{"formula": "CaLiNiP2", "sg": "No. 119", "xc": "PBE", "near-Fermi-level density of states (DOS, window half-width ≈ 0.2 eV) [states/eV per atom]": 0.259}
{"formula": "CdZn2", "sg": "P6/mmm", "xc": "r2SCAN", "near-Fermi-level density of states (DOS, window half-width ≈ 0.2 eV) [states/eV per atom]": 0.267}
{"formula": "PtPd3CuAl3", "sg": "P4mm", "case": "-2.4% biaxial strain in the (100) plane", "xc": "r2SCAN", "near-Fermi-level density of states (DOS, window half-width ≈ 0.2 eV) [states/eV per atom]": 0.345, "average of the two in-plane principal stresses (tension taken as positive) [GPa]": -0.833}
{"formula": "ReSeTe", "case": "2D slab", "xc": "PBE", "near-Fermi-level density of states (DOS, window half-width ≈ 0.2 eV) [states/eV per atom]": 0.346}
{"formula": "WReS2Te2", "sg": "No. 187", "xc": "r2SCAN", "near-Fermi-level density of states (DOS, window half-width ≈ 0.2 eV) [states/eV per atom]": 0.399}
{"formula": "rutile tungsten dioxide", "xc": "LAK", "near-Fermi-level density of states (DOS, window half-width ≈ 0.2 eV) [states/eV per atom]": 0.225}
{"formula": "ZrTi3N4", "sg": "No. 221", "case": "+1% uniaxial strain parallel to [001]", "xc": "PBEsol", "near-Fermi-level density of states (DOS, window half-width ≈ 0.2 eV) [states/eV per atom]": 0.417, "total energy per atom referenced to zero strain [meV atom⁻¹]": 1.282, "stress along the uniaxial loading direction (positive for tension) [GPa]": 4.571}
{"formula": "SnPtTe4", "sg": "No. 10", "case": "+2% uniaxial strain parallel to [010]", "xc": "rev-vdW-DF2", "near-Fermi-level density of states (DOS, window half-width ≈ 0.2 eV) [states/eV per atom]": 0.359}
{"formula": "rock-salt zirconium monocarbide", "sg": "No. 225", "xc": "PBE", "near-Fermi-level density of states (DOS, window half-width ≈ 0.2 eV) [states/eV per atom]": 0.153, "average vF [10⁵ m/s]": 5.596, "unscreened plasma energy averaged over polarisation directions [eV]": 3.162, "ρ0λ averaged over transport directions [10⁻¹⁶ Ω m²]": 31.73}
{"formula": "hexagonal Ni2In", "case": "under an applied pressure of 10 GPa", "xc": "r2SCAN", "remark": "doubtful: the average over energy may be far from the value at the Fermi level itself, and can even change the other way", "near-Fermi-level density of states (DOS, window half-width ≈ 0.2 eV) [states/eV per atom]": 0.603}
{"formula": "BaCuSnO4", "sg": "No. 107", "xc": "WC", "remark": "doubtful", "near-Fermi-level density of states (DOS, window half-width ≈ 0.2 eV) [states/eV per atom]": 0.146}
{"formula": "palladium hydride", "sg": "No. 225", "xc": "r2SCAN", "near-Fermi-level density of states (DOS, window half-width ≈ 0.2 eV) [states/eV per atom]": 0.228, "average vF [10⁵ m/s]": 7.930}
{"formula": "MoVTe4", "sg": "No. 187", "xc": "vdW-DF-cx", "near-Fermi-level density of states (DOS, window half-width ≈ 0.2 eV) [states/eV per atom]": 0.247, "spin polarisation in the vicinity of the Fermi level [%]": -30.14, "highest spin magnetic moment among all atomic sites [Bohr magnetons]": 0.969}
{"formula": "VTiGe2Si2", "sg": "F222", "xc": "rev-vdW-DF2", "near-Fermi-level density of states (DOS, window half-width ≈ 0.2 eV) [states/eV per atom]": 0.375}
{"formula": "SrCaTa2O6", "sg": "No. 44", "xc": "LDA+U", "near-Fermi-level density of states (DOS, window half-width ≈ 0.2 eV) [states/eV per atom]": 0.272}
{"formula": "Sc4IrCuAl2", "sg": "R-3m", "xc": "PBEsol", "near-Fermi-level density of states (DOS, window half-width ≈ 0.2 eV) [states/eV per atom]": 0.609}
{"formula": "LaYTi2Se6", "sg": "No. 225", "xc": "revPBE", "near-Fermi-level density of states (DOS, window half-width ≈ 0.2 eV) [states/eV per atom]": 0.597}
{"formula": "TiVO4", "sg": "No. 65", "case": "-2% uniaxial strain parallel to [001]", "xc": "PBE", "near-Fermi-level density of states (DOS, window half-width ≈ 0.2 eV) [states/eV per atom]": 0.439, "spin polarisation in the vicinity of the Fermi level [%]": 98.14, "highest spin magnetic moment among all atomic sites [Bohr magnetons]": 0.760, "total energy per atom referenced to zero strain [meV atom⁻¹]": 5.089, "stress along the uniaxial loading direction (positive for tension) [GPa]": -7.992}
{"formula": "LiPd2Sb", "sg": "No. 225", "xc": "rev-vdW-DF2", "near-Fermi-level density of states (DOS, window half-width ≈ 0.2 eV) [states/eV per atom]": 0.437, "average vF [10⁵ m/s]": 7.414, "Voigt–Reuss–Hill shear modulus [GPa]": 23.73, "polycrystalline Young's modulus (Hill) [GPa]": 66.13, "elastic stiffness c11 [GPa]": 113.9, "elastic stiffness c12 [GPa]": 98.42}
{"formula": "rock-salt CdTe", "sg": "Fm-3m", "xc": "LDA", "near-Fermi-level density of states (DOS, window half-width ≈ 0.2 eV) [states/eV per atom]": 0.447, "average vF [10⁵ m/s]": 6.155}
{"formula": "CoNiB2", "sg": "No. 31", "case": "-1.5% uniaxial strain parallel to [100]", "xc": "LDA", "near-Fermi-level density of states (DOS, window half-width ≈ 0.2 eV) [states/eV per atom]": 0.452}
{"formula": "HfN", "sg": "P-6m2", "xc": "PBEsol", "near-Fermi-level density of states (DOS, window half-width ≈ 0.2 eV) [states/eV per atom]": 0.786, "average vF [10⁵ m/s]": 3.378}
{"formula": "PbCaRu2O6", "sg": "No. 121", "xc": "PBEsol", "near-Fermi-level density of states (DOS, window half-width ≈ 0.2 eV) [states/eV per atom]": 0.739, "spin polarisation in the vicinity of the Fermi level [%]": -30.29, "highest spin magnetic moment among all atomic sites [Bohr magnetons]": 0.742}
{"formula": "Co3Fe", "sg": "No. 221", "xc": "PBE", "near-Fermi-level density of states (DOS, window half-width ≈ 0.2 eV) [states/eV per atom]": 1.023, "average vF [10⁵ m/s]": 3.395, "spin polarisation in the vicinity of the Fermi level [%]": -64.69, "Voigt–Reuss–Hill shear modulus [GPa]": 86.23, "polycrystalline Young's modulus (Hill) [GPa]": 226.4, "elastic stiffness c11 [GPa]": 264.3}
{"formula": "Mn3BN3", "sg": "P4/mmm", "case": "on the lattice of Zn3BN3", "xc": "rVV10", "near-Fermi-level density of states (DOS, window half-width ≈ 0.2 eV) [states/eV per atom]": 0.515, "spin polarisation in the vicinity of the Fermi level [%]": 37.09, "highest spin magnetic moment among all atomic sites [Bohr magnetons]": 3.492}
{"formula": "TaTiCo6", "sg": "No. 187", "case": "in the TaVCo6 lattice", "xc": "MS2", "near-Fermi-level density of states (DOS, window half-width ≈ 0.2 eV) [states/eV per atom]": 0.664}
{"formula": "Si2CGe", "sg": "No. 156", "xc": "PBEsol", "near-Fermi-level density of states (DOS, window half-width ≈ 0.2 eV) [states/eV per atom]": 0.177}
{"formula": "LiPd2FeO4", "sg": "C2/m", "case": "+1% biaxial strain in the (010) plane", "xc": "PBEsol", "near-Fermi-level density of states (DOS, window half-width ≈ 0.2 eV) [states/eV per atom]": 0.420, "spin polarisation in the vicinity of the Fermi level [%]": -18.11, "highest spin magnetic moment among all atomic sites [Bohr magnetons]": 1.910, "total energy per atom referenced to zero strain [meV atom⁻¹]": 2.342, "average of the two in-plane principal stresses (tension taken as positive) [GPa]": 3.810}
{"formula": "CaZn2N2", "sg": "No. 10", "case": "in the SrZn2N2 lattice", "xc": "LDA", "remark": "doubtful: the average over energy may be far from the value at the Fermi level itself, and can even change the other way", "near-Fermi-level density of states (DOS, window half-width ≈ 0.2 eV) [states/eV per atom]": 0.163}
{"formula": "Fe2CoNi", "sg": "P-6m2", "case": "+2% biaxial strain in the (11-20) plane", "xc": "MS2", "near-Fermi-level density of states (DOS, window half-width ≈ 0.2 eV) [states/eV per atom]": 0.807, "average vF [10⁵ m/s]": 3.163, "spin polarisation in the vicinity of the Fermi level [%]": -60.04, "highest spin magnetic moment among all atomic sites [Bohr magnetons]": 2.568}
{"formula": "TaMoN2", "sg": "P-6m2", "xc": "PBEsol", "near-Fermi-level density of states (DOS, window half-width ≈ 0.2 eV) [states/eV per atom]": 0.437, "average vF [10⁵ m/s]": 4.937}
{"formula": "NbTiIr4", "sg": "No. 216", "xc": "PBE", "near-Fermi-level density of states (DOS, window half-width ≈ 0.2 eV) [states/eV per atom]": 1.311}